{"formula": "a free-standing (101) film of 5 cation layers cut from tetragonal (P42/nmc) Hf0.5Zr0.5O2", "case": "indexed on a 3.6 × 3.6 × 5.2 Å cell, Hf and Zr in alternate planes, with 4 H2O taken up on each face per 45 Å² cell", "xc": "one-shot HSE06 on r2SCAN+rVV10 orbitals and geometries", "remark": "not checked against measurements; it may have no barrier to the lower form; sensitive to the arrangement of H; only metastable; the k-mesh can miss a band edge", "electron affinity (E_vac − bulk E_C), higher-E_vac face [eV]": 0.47, "EA (bulk band edge, lower-vacuum-level surface) [eV]": 0.44}
{"formula": "unsupported 6-cation-layer slab model of the (112̄0) surface of α-Al₂O₃ (corundum, R3̄c)", "case": "top and bottom surfaces each with 1 additional O bonded as peroxide per 36 Å² in-plane cell, indices in the 4.8 × 4.8 × 13.0 Å basis", "xc": "one-shot HSE06 on r2SCAN+rVV10 orbitals and geometries", "remark": "not checked against measurements; the k-mesh can miss a band edge", "electron affinity E_vac − E_C (bulk E_C, avg. of both faces) [eV]": 1.65}
{"formula": "freestanding MgO thin film with (100) surfaces and 8 cation layers derived from the Fm-3m rocksalt structure", "case": "in-plane cell optimized, areas taken as A_0 (as cut), no surface passivation", "xc": "one-shot HSE06 on r2SCAN+rVV10 orbitals and geometries", "remark": "not checked against measurements; the k-mesh can miss a band edge", "electron affinity E_vac − E_C (bulk E_C, avg. of both faces) [eV]": -0.42}
{"formula": "free-standing HfO₂ slab (parent phase: polar orthorhombic Pca21, orientation: (110), cation layers: 3)", "case": "bare slab, polar direction along c", "xc": "HSE06 on r2SCAN+rVV10 geometries", "remark": "not checked against measurements; it may have no barrier to the lower form; only metastable; the k-mesh can miss a band edge", "electron affinity E_vac − E_C (bulk E_C, avg. of both faces) [eV]": 0.45}